- antipolar Hf0.5Zr0.5O2, orthorhombic, SG 61 (Pbca), epitaxially strained to the (011) plane of the polar phase at +2% biaxial strain, in its own lowest-energy orientation, single Hf16Zr16O64 SQS: r2SCAN+rVV10 effective coordination number (ECN) of Hf 6.8, average length of bonds to Hf 2.152 angstrom, effective coordination number (ECN) of Zr 6.8, average length of bonds to Zr 2.164 angstrom, effective coordination number (ECN) of O 3.4, average length of bonds to O 2.156 angstrom
- aqueous [Sn(NO3)2(H2O)2], roughly pentagonal pyramidal, singlet, ligand bound by 4 O; ligand, in any protonation state: nitrate: B3LYP-D4/C-PCM with no outer waters minimum Sn–O_ligand bond length 2.309 angstrom, longest Sn–O bond to the ligand 2.787 angstrom, minimum Sn–O(H2O) bond distance 2.545 angstrom, max. tin–water bond length r(Sn–O_w) 2.561 angstrom
- La2Si2O7 with an amorphous structure, reaction Si-O + H2 → Si-H + H-O of one molecule with one Si-O bond, lowest of all such bonds tested: r2SCAN on r2SCAN+rVV10 geometries (remark: the same calculation in r2SCAN+rVV10 missed its lab check on reaction energies; a learned potential made the glass; the search is unsure in glasses with a metal) ΔE_rxn (vs. free molecule + empty glass, negative = favourable) 0.50 eV
- amorphous gallium zinc oxide with an atomic Ga:Zn ratio of 1:5, O atom (bonded to 1 Ga and 3 Zn; 2.76 Å from the defect) at an O vacancy with one H 2.4 Å away (charge -1; as H on metal; the missing O was bonded to 4 Zn; the metals nearest to the vacant site are Zn at 1.6 Å, Zn at 1.6 Å, Zn at 1.8 Å, Zn at 2.3 Å and Zn at 3.2 Å): HSE06 on r2SCAN geometries (remark: such values missed their lab check; a learned potential made the glass; the structure isn't a minimum in HSE06; it may ionize in a larger cell; metals trap two of the electrons, and in HSE06 such forms are almost never as stable as charge +1) ¹⁷O quadrupole coupling constant (C_Q) 5.02 MHz